a 3-atom Ni cluster on bare GaN(10-10), lowest heaped or upright form by r2SCAN+rVV10 => minimum Ni-Ni interatomic distance in the cluster 2.24 Å, shortest bond length to surface N 1.87 Å, cluster net charge from Bader analysis 0.26 e, net spin magnetisation of the cluster by Hirshfeld partitioning 2.2 μ_B, cluster/support interaction energy with the isolated cluster kept at its adsorbed geometry (positive for attraction) 5.28 eV
a 6-atom Ni cluster on Cu(100), lowest heaped or upright form by r2SCAN+rVV10 => minimum Ni-Ni interatomic distance in the cluster 2.30 Å, shortest bond length to surface Cu 2.34 Å, cluster net charge from Bader analysis -0.01 e, net spin magnetisation of the cluster by Hirshfeld partitioning 5.2 μ_B, cluster/support interaction energy with the isolated cluster kept at its adsorbed geometry (positive for attraction) 11.45 eV
Ni_6 on single-layer WS2, lowest flat-lying form by r2SCAN+rVV10 => minimum Ni-Ni interatomic distance in the cluster 2.99 Å, shortest bond length to surface S 2.05 Å, cluster net charge from Bader analysis 1.88 e, net spin magnetisation of the cluster by Hirshfeld partitioning 0.0 μ_B, cluster/support interaction energy with the isolated cluster kept at its adsorbed geometry (positive for attraction) 12.16 eV
Ni_5 on O-terminated TiN(111), O filling every site of the next N layer, lowest heaped or upright form by r2SCAN+rVV10 (remark: an idealized termination) => minimum Ni-Ni interatomic distance in the cluster 2.25 Å, shortest bond length to surface O 1.84 Å, cluster net charge from Bader analysis 1.45 e, net spin magnetisation of the cluster by Hirshfeld partitioning 3.9 μ_B, cluster/support interaction energy with the isolated cluster kept at its adsorbed geometry (positive for attraction) 5.04 eV
Ni_6 on single-layer WSe2, lowest flat-lying form by r2SCAN+rVV10 (remark: the flat form isn't level) => minimum Ni-Ni interatomic distance in the cluster 2.24 Å, shortest bond length to surface Se 2.20 Å, cluster net charge from Bader analysis 0.65 e, net spin magnetisation of the cluster by Hirshfeld partitioning 2.0 μ_B, cluster/support interaction energy with the isolated cluster kept at its adsorbed geometry (positive for attraction) 4.47 eV
a 3-atom Ni cluster on a free monolayer of MoS2, with one top S in 16 missing, lowest flat-lying form by r2SCAN+rVV10 => minimum Ni-Ni interatomic distance in the cluster 2.35 Å, shortest bond length to surface S 2.17 Å, cluster net charge from Bader analysis 0.27 e, net spin magnetisation of the cluster by Hirshfeld partitioning 0.0 μ_B, cluster/support interaction energy with the isolated cluster kept at its adsorbed geometry (positive for attraction) 7.19 eV
4-atom Ni cluster on the Ru(0001) surface, lowest flat-lying form by r2SCAN+rVV10 (remark: the program warned about an electronic state) => minimum Ni-Ni interatomic distance in the cluster 2.40 Å, shortest bond length to surface Ru 2.38 Å, cluster net charge from Bader analysis 0.08 e, net spin magnetisation of the cluster by Hirshfeld partitioning 2.8 μ_B, cluster/support interaction energy with the isolated cluster kept at its adsorbed geometry (positive for attraction) 10.56 eV
3-atom Ni cluster on CH3-covered Si(111) with full coverage of one CH3 on each top-layer Si atom, lowest heaped or upright form by r2SCAN+rVV10 (remark: may include a change of the surface itself; an atom lies within the surface) => minimum Ni-Ni interatomic distance in the cluster 2.46 Å, shortest bond length to surface H 1.78 Å, cluster net charge from Bader analysis -0.67 e, net spin magnetisation of the cluster by Hirshfeld partitioning 0.0 μ_B, cluster/support interaction energy with the isolated cluster kept at its adsorbed geometry (positive for attraction) 8.61 eV
6-atom Ni cluster on the Ag(111) surface, lowest heaped or upright form by r2SCAN+rVV10 => minimum Ni-Ni interatomic distance in the cluster 2.29 Å, shortest bond length to surface Ag 2.54 Å, cluster net charge from Bader analysis 0.26 e, net spin magnetisation of the cluster by Hirshfeld partitioning 5.7 μ_B, cluster/support interaction energy with the isolated cluster kept at its adsorbed geometry (positive for attraction) 7.44 eV
Ni_4 on clean distorted-cubic TaN(100), lowest flat-lying form by DFT-PBEsol (remark: a soft, vacancy-free slab, unlike the real crystal; the flat form isn't level) => minimum Ni-Ni interatomic distance in the cluster 2.31 Å, shortest bond length to surface N 1.82 Å, cluster net charge from Bader analysis -0.55 e, net spin magnetisation of the cluster by Hirshfeld partitioning 0.0 μ_B, cluster/support interaction energy with the isolated cluster kept at its adsorbed geometry (positive for attraction) 9.07 eV
2-atom Ni cluster on the Ta(110) surface, lowest flat-lying form by r2SCAN+rVV10 => minimum Ni-Ni interatomic distance in the cluster 2.59 Å, shortest bond length to surface Ta 2.42 Å, cluster net charge from Bader analysis -1.22 e, net spin magnetisation of the cluster by Hirshfeld partitioning 0.0 μ_B, cluster/support interaction energy with the isolated cluster kept at its adsorbed geometry (positive for attraction) 8.38 eV
Ni_4 supported on single-layer h-BN, lowest heaped or upright form by r2SCAN+rVV10 => minimum Ni-Ni interatomic distance in the cluster 2.24 Å, shortest bond length to surface N 2.00 Å, cluster net charge from Bader analysis 0.34 e, net spin magnetisation of the cluster by Hirshfeld partitioning 2.2 μ_B, cluster/support interaction energy with the isolated cluster kept at its adsorbed geometry (positive for attraction) 2.02 eV
Ni_6 cluster on the clean ZrN(100) surface, lowest heaped or upright form by r2SCAN+rVV10 => minimum Ni-Ni interatomic distance in the cluster 2.22 Å, shortest bond length to surface N 1.82 Å, cluster net charge from Bader analysis -1.42 e, net spin magnetisation of the cluster by Hirshfeld partitioning 3.1 μ_B, cluster/support interaction energy with the isolated cluster kept at its adsorbed geometry (positive for attraction) 9.80 eV
Ni_2 on α-cristobalite SiO2(101) with 4.9 F/nm², lowest flat-lying form by r2SCAN+rVV10 (remark: the flat form isn't level) => minimum Ni-Ni interatomic distance in the cluster 2.21 Å, shortest bond length to surface F 1.98 Å, cluster net charge from Bader analysis 0.50 e, net spin magnetisation of the cluster by Hirshfeld partitioning 2.0 μ_B, cluster/support interaction energy with the isolated cluster kept at its adsorbed geometry (positive for attraction) 1.10 eV
a 6-atom Ni cluster on bare β-Mo2N(001), lowest flat-lying form by DFT-PBEsol => minimum Ni-Ni interatomic distance in the cluster 2.44 Å, shortest bond length to surface N 1.79 Å, cluster net charge from Bader analysis -0.90 e, net spin magnetisation of the cluster by Hirshfeld partitioning 0.0 μ_B, cluster/support interaction energy with the isolated cluster kept at its adsorbed geometry (positive for attraction) 16.75 eV